Calculated properties

Calculations on Ta2MoS4Se2 (P-6m2) (+1.5% biaxial strain in the (0001) plane) with LDA yield a volume of 19.5 Å³ per atom. Calculations on AgAuAl (Amm2) with TM yield a density of states within about 0.4 eV of the Fermi level of 0.247 states/eV per atom. Calculations on LaCo2As2 (I4/mmm) with r²SCAN yield an energy of formation of -0.78 eV per atom. With PET-OMat-S (machine-learned potential), we obtain for Ca3CdO (Pm-3m) a longitudinal speed of sound in a polycrystal of 4.667 km/s, a transverse speed of sound in a polycrystal of 2.594 km/s and an elastic Debye temperature of 299.5 K. With LDA, we obtain for YMnNi4 (F-43m) (remark: doubtful: it includes the strain energy of another functional's geometry) an energy of formation of -0.16 eV per atom. With r2SCAN+D3(BJ), we obtain for HfTiSe2Te2 (Cm) a lattice constant a of 14.35 Å, a lattice constant b of 3.759 Å, a lattice constant c of 6.528 Å, a density of 6.672 g/cm³, a mean distance to the nearest neighbour of 2.655 Å and a β of the conventional cell of 115.3 °. Calculations on SnSe (P21/m) (-1% uniaxial strain along [100]) with SOGGA (remark: doubtful) yield a mean electron mass of 0.20 electron masses. With r²SCAN, we obtain for V4FeSe4 (I4/m) (lattice fixed to that of V4FeS4) a density of states within about 0.2 eV of the Fermi level of 0.618 states/eV per atom, a spin polarisation near the Fermi level of 7.21 % and a largest spin moment on one atom of 2.386 μB. Calculations on Pt4Zn3Al (I4/mmm) with SevenNet-0 (machine-learned potential) yield an energy of formation of -0.67 eV per atom. With LAK, we obtain for Pt4Se (P-42_1c) (remark: doubtful: the average over energy may be far from the value at the Fermi level itself, and can even change the other way) a density of states within about 0.2 eV of the Fermi level of 0.484 states/eV per atom. With r²SCAN, we obtain for V5Ge (Cmmm) ((100) plane strained biaxially by -0.75%) a density of states within about 0.2 eV of the Fermi level of 0.806 states/eV per atom, an energy relative to the unstrained cell of 1.472 meV/atom and a mean in-plane stress, positive in tension of -2.321 GPa. With rev-vdW-DF2, we obtain for BiS (bismuth monosulfide) (C2/m) (3 GPa) a volume of 23.8 Å³ per atom.